Calculated properties

Within r²SCAN, an O atom (bonded to 3 In; 2.65 Å from the defect) at an O vacancy (charge 0; the missing O was bonded to 2 In and 1 Ga; nearest metals In at 1.5 Å, Ga at 1.7 Å, In at 2.5 Å, Zn at 3.2 Å and In at 3.5 Å) in low-density amorphous structure of InGaZnO4 at 5.53 grams per cubic centimetre (remark: not checked against measurements; a learned potential made the glass; with the core hole its sign may differ) is found to have an initial-state O 1s binding-energy shift (relative to its element's mean in the defect-free film) of -0.07 eV and an initial-state O 1s binding-energy shift (relative to the same atom without the defect) of 0.18 eV.